Computed values

AlGaPSb [Cm] / PET-OMAD-S (machine-learned potential) / mean atomic volume: 24.2 Å^3/atom
TiB [Pnma], O substituting for B, 1 in 16 / N12 / D(E) averaged from about 0.4 eV below to about 0.4 eV above EF: 0.555 states/eV per atom
Al₃Ag₄ [R3̄m], (112̄0) surface plane, 5.8 Å thin film / DFT-r2SCAN / average nearest-neighbor distance: 2.704 angstrom / slab thickness between the outermost nuclei: 4.187 angstrom / shortest nearest-neighbor distance: 2.651 angstrom
YNi4As2 [P42/mnm], (001) surface, 7.5 Å film / DFT-PBEsol / D(E) averaged from about 0.2 eV below to about 0.2 eV above EF: 0.935 states/eV per atom
InAl3N3P [Pm] / DFT-PBEsol / theoretical E_LUMO − E_HOMO: 0.000 eV
W₂ULaB₈ [Amm2] / DFT-HSE06 / D(E) averaged from about 0.4 eV below to about 0.4 eV above EF: 0.192 states/eV per atom / near-EF spin polarization: -0.58 % / maximum local spin moment: 1.590 μB
LaCa₃Sr₂Te₆ [C2/m], Ba_{Sr} center, 1 in every 6 substituted / SG4 (remark: doubtful: it includes the strain energy of another functional's geometry) / substitution energy: 0.00 eV
Ga₄ZnCu₃Ca₂ [P4̄m2], Ca_{Ga}× center (site 2 of 3), 30 atoms per supercell, pure elements as reference / DFT-PBEsol / defect formation enthalpy ΔHf: 1.28 eV
Sn₂AuCu₂Ag [Cmcm], (010) surface plane, 12.6 Å thin film / DFT-HSE06 / D(E) averaged from about 0.2 eV below to about 0.2 eV above EF: 0.243 states/eV per atom
SnZn₂Sc₂ [C2/m] / SCAN / mean atomic volume: 19.0 Å^3/atom
RhNi [I41/amd], (100) surface, 9.0 Å film / DFT-r2SCAN (remark: doubtful: it includes the strain energy of another functional's geometry) / surface formation energy: 2.60 J/m^2
Ga₂CuMg₆ [P6̄2m], Ga_{Mg}× center (12-fold site), 27-atom supercell / DFT-HSE06 / D(E) averaged from about 0.4 eV below to about 0.4 eV above EF: 0.330 states/eV per atom